surface-fluorinated α-Al2O3(0001) having 15.3 bridge-bonded F/nm² and then taking up 2.9 HF/nm², 1.37 nm² cell
functional: r²SCAN+rVV10
remark: a rebuilt layer, which a real surface needn't reach
mean Bader charge on the unmodified surface, lifted Al bonded to 2 added F: 2.62 e
mean Bader charge on the modified surface, lifted Al bonded to 2 added F: 2.65 e
mean length of the intact back bonds to F, O before the modification (lifted surface Al bonded to 2 F of the added atoms): 1.798 Å
mean length of the intact back bonds to F, O after the modification (lifted surface Al bonded to 2 F of the added atoms): 1.831 Å

monolayer PtSe2 on monolayer SnS2 in antiparallel AbC BaC stacking, sites lettered from the bottom, anions in capitals, strained to a common lattice
functional: rev-vdW-DF2
remark: not checked against measurements
absolute VBM position (referenced to the vacuum above): -5.847 eV
conduction band minimum relative to the top vacuum level: -5.637 eV

bixbyite In2O3 (space group Ia-3), C on O's site, charge +2, atom: In with 4 O at 2.05 to 2.21 Å and 1 C at 2.21 Å, 2.2 Å from the defect
functional: r²SCAN ΔSCF
remark: such values missed their lab check, which had only other elements
In 3d core-level shift relative to the same site in the perfect crystal: 0.87 eV
In 3d BE shift referenced to the mean over In sites in the pristine host: 0.83 eV
initial-state In 3d binding-energy shift with respect to the corresponding site in the pristine crystal: 1.15 eV
core-hole screening component of the indium 3d XPS chemical shift vs. the same crystallographic site in the defect-free crystal: -0.28 eV

TS(WOCl4 + N2H4 → W(NH2NH)(OH)Cl4, gas-phase addition), singlet path
functional: ωB97X-D3(BJ)
absolute value of the imaginary frequency: 1656 cm⁻¹
total Hirshfeld charge of the reactant 1 fragment: -0.42 e

W–Au pair (neutral atoms, isolated), lowest electronic state found, relative to the separate atoms
functional: scalar-relativistic Hartree-Fock
remark: not checked against measurements; lacks spin-orbit coupling, which matters here
interaction energy at a separation of 1.1 Å: 195.8 eV
interaction energy at a separation of 1.2 Å: 124.1 eV
interaction energy at a separation of 1.3 Å: 80.05 eV
interaction energy at a separation of 1.4 Å: 52.57 eV
interaction energy at a separation of 1.5 Å: 35.04 eV
interaction energy at a separation of 1.6 Å: 23.45 eV

gaseous CrO2I2, name: diiododioxochromium
functional: binary-encounter-Bethe (BEB) theory on Hartree-Fock orbitals with an ωB97M-V threshold
remark: not checked against measurements; its ionization threshold is unsure; Hartree-Fock's electronic state may differ from DFT's
rate coefficient for ionization by electron impact (Maxwell–Boltzmann distribution, k_BT_e = 2 eV): 4.6e-16 m³/s
rate coefficient for ionization by electron impact (Maxwell–Boltzmann distribution, k_BT_e = 3 eV): 3.6e-15 m³/s
rate coefficient for ionization by electron impact (Maxwell–Boltzmann distribution, k_BT_e = 5 eV): 2.2e-14 m³/s
rate coefficient for ionization by electron impact (Maxwell–Boltzmann distribution, k_BT_e = 10 eV): 1.1e-13 m³/s

the aqueous equilibrium [SnCl4(H2O)2] + Cl⁻ ⇌ [SnCl5(H2O)]⁻ + H2O
functional: LC-ωPBE-D3(BJ)/SMD//B3LYP-D4 with no outer waters
remark: the same calculation in ωB97M-V/SMD missed its lab check; the method's mean absolute error on like measurements is 8.8 log units
log₁₀ K_bind (25 °C): 10.6

zinc blende GaN with Y on 50% of the cation sites, stress-free, one quasi-random Ga24Y24N48 cell
functional: r²SCAN+rVV10
Bader charge of Ga (average): 1.57 e
Bader charge of Y (average): 1.95 e
Bader charge of N (average): -1.76 e

Ca–Fe pair (neutral atoms, isolated), lowest electronic state found
functional: scalar-relativistic r²SCAN
highest occupied orbital eigenvalue ε_H at 0.5 Å: -3.18 eV
highest occupied orbital eigenvalue ε_H at 0.6 Å: -3.96 eV
highest occupied orbital eigenvalue ε_H at 0.7 Å: -3.89 eV
highest occupied orbital eigenvalue ε_H at 0.8 Å: -4.51 eV
highest occupied orbital eigenvalue ε_H at 0.9 Å: -6.15 eV
highest occupied orbital eigenvalue ε_H at 1 Å: -5.31 eV

Ru(0001) (clean surface), reaction [C5H6O2]H* + AlMe2(OiPr) → [C5H6O2]AlMe(OiPr)* + CH4 (AlMe2(OiPr) = isopropoxodimethylaluminium) at a full inhibitor layer of acetylacetone (enol) (bound by Hacac → C5H7O2* + ½ H2; 2.5 per nm²), 1.57 nm² cell
functional: r²SCAN+rVV10
remark: not checked against measurements
TS energy relative to separated reactants: 0.00 eV
transition-state energy relative to the adsorbed state: 1.51 eV
energy of the adsorbed products relative to the separated reactants: -3.17 eV
energy of the separated products relative to the separated reactants: -2.88 eV

amorphous In-Ga-Zn-O (In:Ga:Zn = 5:1:6), O atom (bonded to 2 In and 1 Zn; to 2 In and 2 Zn without the defect; 3.75 Å from the defect) at an O vacancy holding one H (charge +1; as H on metal; the missing O was bonded to 2 In and 2 Zn; nearest metals Zn at 2.0 Å, In at 2.2 Å, Zn at 2.2 Å, In at 2.3 Å and Ga at 3.7 Å)
functional: LAK on r²SCAN geometries
remark: such values missed their lab check; a learned potential made the glass
¹⁷O quadrupole coupling constant (C_Q): 4.96 MHz

B at the Σ9 (114)[1-10] symmetric tilt grain boundary in fcc Rh, one solute atom per 1.23 nm²
functional: PBEsol
remark: the same calculation in r2SCAN missed its lab check
E_seg at the most stable segregation site, relative to an interstitial site in bulk Rh (negative if bound): -0.65 eV

Cu(111) (clean surface), bis(ethylcyclopentadienyl)ruthenium adsorbed on a full inhibitor layer of butylphosphonic acid (bound by BuPO3H2 → PC4H10O3* + ½ H2; 5.4 per nm²), less one molecule per cell,, 1.48 nm² cell
functional: rev-vdW-DF2//r²SCAN+rVV10
remark: not checked against measurements; the reference layer relaxed to a lower form
molecular adsorption energy (negative if bound): -0.44 eV

gaseous Mo(C4H6), name: (butadiene)molybdenum
functional: ωB97M-V//ωB97X-D3(BJ)
remark: not checked against measurements; a ground state's spin is unsure
ionization energy without geometry relaxation: 5.99 eV
ionization energy (adiabatic): 5.70 eV
VEA: 0.51 eV
EA (adiabatic): 0.61 eV
vertical electron detachment energy of the anion: 0.76 eV

amorphous In-Ga-Zn-O (In:Ga:Zn = 1:1:4), O vacancy (charge +1; the missing O was bonded to 1 In, 1 Ga and 1 Zn; nearest metals In at 1.9 Å, Zn at 2.2 Å, Ga at 2.8 Å, Zn at 3.1 Å and Zn at 3.3 Å)
functional: r2SCAN
remark: not checked against measurements; a learned potential made the glass; it may ionize in a larger cell; this form is never the stable one in HSE06
standard deviation σ of the entire In, Ga and H hyperfine pattern in ESR: 402.8 mT
overall ESR hyperfine broadening from In, Ga and H nuclei (standard deviation σ, single dominant nucleus excluded): 20.3 mT
participation ratio P of the spin distribution (~160-atom cell, whole cell = 1): 0.060

RuAl(100) slab with Al termination and an adsorbed layer of Al atoms, 1.07 nm² cell
functional: rev-vdW-DF2
work function at a coverage of 0.9 per nm²: 3.91 eV
mean atoms-in-molecules (Bader) net charge per adsorbate at 0.9 per square nanometre: -0.22 e
work function at a coverage of 13.0 per nm²: 4.33 eV
mean atoms-in-molecules (Bader) net charge per adsorbate at 13.0 per square nanometre: 0.00 e